Calculated properties

compound & space group & theory & remark & energy of mixing from YbPt5 and YbPd5 in the P6/mmm structure [meV/atom] \\
\hline
YbPd3Pt2 & Cmmm & r2SCAN & doubtful: the cell and its end members may not have kept one structure & -31.56 \\
Pt$_{4}$PdYb & Cmmm, No. 65 & SevenNet-0 (machine-learned potential) & doubtful: the cell and its end members may not have kept one structure & 1.641 \\